Computed values

formula, space group, system, theory, remark, result, expt.
Cs1 Ga11 Sb12, No. 5, -, r²SCAN+rVV10, -, energy of formation -0.23 eV/atom, -
B4 Be1 C1 Hf3, No. 187, -, DFT-r2SCAN, -, resistivity at 300 K of a square wire 8 nm wide in r2SCAN 29.4 μΩ cm, -
orthorhombic bismuth(III) sulfide, -, -, r²SCAN+D4, -, density 6.75 g/cm³; energy above competing phases -83 meV/atom, density 6.78 g/cm³ (bismuthinite)
InO, R-3m, -, DFT-PBEsol, -, shear modulus 51 GPa; Young's modulus 132 GPa, -
Y3Cu8MgO16, P1, -, r²SCAN+U, the magnetic order is undecided, largest atomic moment 0.63 μB; magnetisation 0.04 T; lead of parallel spins over the best other order -2 meV per magnetic atom, -
CdAsP, I212121, "temperature: 600, bands: hse06, carriers: holes, doping: 19", "AMSET without the carriers' screening of phonons (r²SCAN's bands fitted to HSE06's, with spin-orbit coupling)", -, Seebeck coefficient with 10¹⁹ holes per cm³ at 600 K by AMSET 415 μV/K; peak power factor with holes at 600 K by AMSET 26.3 μW/(cm K²); peak power factor with holes at 600 K by AMSET along the best axis 38.4 μW/(cm K²); ratio of the best axis's peak power factor with holes at 600 K by AMSET to the worst axis's at that doping 2.5; peak figure of merit with holes at 600 K for an assumed lattice 0.91, -
thorium tellurite (Th(TeO3)2), No. 14, -, G0W0@r²SCAN (with r²SCAN's spin-orbit coupling added), -, calculated least direct gap by G0W0 with spin-orbit coupling 5.60 eV; calculated excess of the least direct gap over the band gap by G0W0 with spin-orbit coupling 0.04 eV, -
Nb4 S8 Zn1, No. 216, "start: r²SCAN, carriers: electrons", G0W0@r²SCAN, -, "electron mass by G0W0, in the lightest direction 1.23 mₑ; electron mass by G0W0, in the heaviest direction 1.23 mₑ; assured density-of-states mass of the electrons by G0W0 2.37 mₑ; complexity factor of the electrons by G0W0 2.7; assured complexity factor of the electrons by G0W0 2.7", -